Computed values

- SiMe2Cl2 adsorbed on α-cristobalite SiO2(101) with 4.9 single silanols per nm², adsorbed without dissociation, 0.61/nm²: r2SCAN+rVV10 substrate deformation energy E_def,sub 0.15 eV, ΔE_def of the adsorbate 0.03 eV, interaction energy between the distorted adsorbate and distorted surface -0.71 eV, change in nonlocal dispersion energy on adsorption -0.28 eV
- MoCl5 adsorbed on the bare (111) facet of Cu, adsorbed without dissociation, 1.14/nm²: r2SCAN+rVV10 substrate deformation energy E_def,sub 0.14 eV, ΔE_def of the adsorbate 1.85 eV, interaction energy between the distorted adsorbate and distorted surface -5.81 eV, change in nonlocal dispersion energy on adsorption -0.80 eV, adsorption-induced change in zero-point energy 0.00 eV, highest harmonic wavenumber of the adsorbate 373 cm⁻¹
- SiMe3(NHSiMe3) adsorbed on amorphous Al2O3 with 7.2 OH per nm², coverage 0.45 per nm², intact: r2SCAN+rVV10 (remark: one small patch, and a learned potential made the glass; the surface is metastable, as it has a lower form) substrate deformation energy E_def,sub 0.09 eV, ΔE_def of the adsorbate 0.12 eV, interaction energy between the distorted adsorbate and distorted surface -1.29 eV, change in nonlocal dispersion energy on adsorption -0.57 eV
- Hf(OEt)4 adsorbed on amorphous Si3N4 with 4.3 NH2 and 4.3 NH per nm², adsorbed without dissociation, 0.43/nm²: r2SCAN+rVV10 (remark: one small patch, and a learned potential made the glass; the surface is metastable, as it has a lower form) substrate deformation energy E_def,sub 1.57 eV, ΔE_def of the adsorbate 2.22 eV, interaction energy between the distorted adsorbate and distorted surface -6.02 eV, change in nonlocal dispersion energy on adsorption -0.87 eV
- iPrOH adsorbed on bare monoclinic HfO2(-111), adsorbed without dissociation, 0.76/nm²: r2SCAN+rVV10 substrate deformation energy E_def,sub 0.48 eV, ΔE_def of the adsorbate 0.20 eV, interaction energy between the distorted adsorbate and distorted surface -2.35 eV, change in nonlocal dispersion energy on adsorption -0.35 eV
- atomic O adsorbed on Pt(111), with a quarter layer of O in fcc hollows (2×2), coverage 0.94 per nm²: r2SCAN+rVV10 substrate deformation energy E_def,sub 0.38 eV, interaction energy between the distorted adsorbate and distorted surface -4.01 eV, change in nonlocal dispersion energy on adsorption -0.15 eV, adsorption-induced change in zero-point energy 0.08 eV, highest harmonic wavenumber of the adsorbate 444 cm⁻¹
- BCl3 adsorbed on Si(110)-(1×1)-H with monolayer H termination of the top Si atoms, adsorbed without dissociation, 0.80/nm²: r2SCAN+rVV10 substrate deformation energy E_def,sub 0.00 eV, ΔE_def of the adsorbate 0.00 eV, interaction energy between the distorted adsorbate and distorted surface -0.28 eV, change in nonlocal dispersion energy on adsorption -0.20 eV, adsorption-induced change in zero-point energy 0.01 eV, highest harmonic wavenumber of the adsorbate 943 cm⁻¹
- MeSO3H adsorbed on bare Ru(0001), adsorbed without dissociation, 0.99/nm²: r2SCAN+rVV10 (remark: at best metastable, as a reacted form is lower in r2SCAN+rVV10) substrate deformation energy E_def,sub 0.07 eV, ΔE_def of the adsorbate 0.22 eV, interaction energy between the distorted adsorbate and distorted surface -1.43 eV, change in nonlocal dispersion energy on adsorption -0.44 eV
- Hf(NEt2)4 adsorbed on TiN(111), with a full layer of NH in the places of the next N, adsorbed without dissociation, 0.68/nm²: r2SCAN+rVV10 (remark: an idealized termination) substrate deformation energy E_def,sub 0.02 eV, ΔE_def of the adsorbate 0.09 eV, interaction energy between the distorted adsorbate and distorted surface -1.17 eV, change in nonlocal dispersion energy on adsorption -0.95 eV
- atomic O on the hydroxylated monoclinic ZrO2(-111) surface carrying 4.5 bridging OH groups per nm², surface coverage 0.75 /nm²: r2SCAN+rVV10 (remark: a bond of the surface opens) substrate deformation energy E_def,sub 1.57 eV, interaction energy between the distorted adsorbate and distorted surface -4.23 eV, change in nonlocal dispersion energy on adsorption -0.13 eV, adsorption-induced change in zero-point energy 0.10 eV, highest harmonic wavenumber of the adsorbate 899 cm⁻¹
- Mo(NMe2)4 adsorbed on bare θ-TaN(0001), ending in Ta, coverage 1.12 per nm², intact: r2SCAN+rVV10 (remark: the program warned about an electronic state; partly dissociated, with a bond stretched by over 18%; the surface is metastable, as it has a lower form; at best metastable, as a reacted form is lower in r2SCAN+rVV10) substrate deformation energy E_def,sub 0.67 eV, ΔE_def of the adsorbate 5.86 eV, interaction energy between the distorted adsorbate and distorted surface -11.14 eV, change in nonlocal dispersion energy on adsorption -1.53 eV
- HF/diamond(100)-(2×1) with one H on every dimer atom, adsorbed without dissociation, 0.99/nm²: r2SCAN+rVV10 substrate deformation energy E_def,sub 0.01 eV, ΔE_def of the adsorbate 0.01 eV, interaction energy between the distorted adsorbate and distorted surface -0.16 eV, change in nonlocal dispersion energy on adsorption -0.06 eV, adsorption-induced change in zero-point energy 0.02 eV, highest harmonic wavenumber of the adsorbate 3968 cm⁻¹
- adsorbed TiI4 on the clean (001) surface of C54-TiSi2, adsorbed without dissociation, 0.64/nm²: r2SCAN+rVV10 (remark: partly dissociated, with a bond stretched by over 18%; the thin slab distorts; the surface is metastable, as it has a lower form) substrate deformation energy E_def,sub 0.43 eV, ΔE_def of the adsorbate 3.51 eV, interaction energy between the distorted adsorbate and distorted surface -9.34 eV, change in nonlocal dispersion energy on adsorption -0.86 eV, adsorption-induced change in zero-point energy 0.01 eV, highest harmonic wavenumber of the adsorbate 417 cm⁻¹
- atomic Br adsorbed on bare anatase TiO2(101), surface coverage 0.86 /nm²: r2SCAN+rVV10 substrate deformation energy E_def,sub 0.12 eV, interaction energy between the distorted adsorbate and distorted surface -0.69 eV, change in nonlocal dispersion energy on adsorption -0.15 eV, adsorption-induced change in zero-point energy 0.01 eV, highest harmonic wavenumber of the adsorbate 105 cm⁻¹
- CoCp(CO)2 adsorbed on hydroxylated rutile SnO2(110), with 4.7 terminal OH and 4.7 bridging OH per nm², coverage 0.78 per nm², intact: r2SCAN+rVV10 (remark: the gap nearly closes, so it's sensitive to the cell and method) substrate deformation energy E_def,sub 0.05 eV, ΔE_def of the adsorbate 0.00 eV, interaction energy between the distorted adsorbate and distorted surface -0.68 eV, change in nonlocal dispersion energy on adsorption -0.42 eV
- N2H4 adsorbed on the clean NiAl(110) surface, adsorbed without dissociation, 1.08/nm²: r2SCAN+rVV10 substrate deformation energy E_def,sub 0.08 eV, ΔE_def of the adsorbate 0.13 eV, interaction energy between the distorted adsorbate and distorted surface -1.39 eV, change in nonlocal dispersion energy on adsorption -0.20 eV, adsorption-induced change in zero-point energy 0.07 eV, highest harmonic wavenumber of the adsorbate 3472 cm⁻¹